First-principles data

| formula | case | method | remark | exit angle of the H2O (loose before the impact) ejected from the front (from the normal, the lower of its 2 distinct values) [degrees] | exit angle of the H2O (loose before the impact) ejected from the front (from the normal, the higher of its 2 distinct values) [degrees] | outgoing angle of the reflected argon atom with respect to the surface normal [degrees] | scattering angle θ of reflected argon (from the direction of incidence) [degrees] |
|---|---|---|---|---|---|---|---|
| HF-dosed α-quartz SiO2(0001) (9.7 geminal silanols nm⁻², 2.8 HF nm⁻²) | one impact of a neutral 25 eV Ar atom, incident along the normal, aimed at a point 0.1 Å from the highest Si atom, on a line that passes 1.57 Å from H 1.6 Å above the top and 1.78 Å from O 1.6 Å above the top, slab at 0 K | r2SCAN molecular dynamics | not checked against measurements; one trajectory, not a mean | 35 | 44 | 7 | 173 |